[r²SCAN+rVV10] substrate-free Hf0.5Zr0.5O2 film with a thickness of 6 cation layers, cut parallel to the (100) plane of the polar Pca21 crystal, polar axis c, Hf and Zr in alternate planes, 1×2 cell, bare, doped with 2 La for Hf and 1 O vacancy per 51 Å² cell, dopants in the middle layers (remark: not checked against measurements; the doped film is only metastable; its sign can depend on which middle layer the dopants took): change in the vacuum-level step ΔE_vac due to doping (high-E_vac minus low-E_vac surface, labeled before doping) = -0.74 eV
[PBEsol on r²SCAN+rVV10 geometries] substrate-free HfO2 film with a thickness of 6 cation layers, cut parallel to the (001) plane of the polar Pca21 crystal, polar axis c, 1×2 cell, with 2 × (OH⁻ added on the positive face and H⁺ added on the negative face), doped with 1 La for Hf and 1 F for O per 52 Å² cell, dopants in the outermost cation layer at the polarization's positive face (remark: not checked against measurements; sensitive to the arrangement of H): change in E_vac(positive polar face) − E_vac(negative polar face) due to doping = 0.04 eV
[r²SCAN on r²SCAN+rVV10 geometries] substrate-free ZrO2 film with a thickness of 6 cation layers, cut parallel to the (001) plane of the polar Pca21 crystal, c as the polar axis, (1×2) cell, adsorbates: 2 OH⁻ (positive face) and 2 H⁺ (negative face), defects per 53 Å² cell: 2 Al_Zr and 1 V_O, dopant site: outermost cation layer at the positive polar face (remark: not checked against measurements; includes a lasting rearrangement of the host; sensitive to the arrangement of H): change in E_vac(positive polar face) − E_vac(negative polar face) due to doping = 0.04 eV
[r²SCAN+rVV10] substrate-free HfO2 film with a thickness of 6 cation layers, cut parallel to the (001) plane of the polar Pca21 crystal, polar axis c, 1×2 cell, with 2 × (OH⁻ added on the positive face and H⁺ added on the negative face), doped with 1 Nb for Hf and 1 N for O per 52 Å² cell, dopants in the middle layers (remark: not checked against measurements; sensitive to the arrangement of H; its sign can depend on which middle layer the dopants took): change in E_vac(positive polar face) − E_vac(negative polar face) due to doping = 0.14 eV
[LDA on r²SCAN+rVV10 geometries] substrate-free Hf0.5Zr0.5O2 film with a thickness of 6 cation layers, cut parallel to the (001) plane of the polar Pca21 crystal, polar axis c, Hf and Zr in alternate planes, 1×2 cell, with 2 × (OH⁻ added on the positive face and H⁺ added on the negative face), doped with 1 Ti for Hf per 53 Å² cell, dopants in the outermost cation layer at the polarization's positive face (remark: not checked against measurements; sensitive to the arrangement of H): change in E_vac(positive polar face) − E_vac(negative polar face) due to doping = -0.09 eV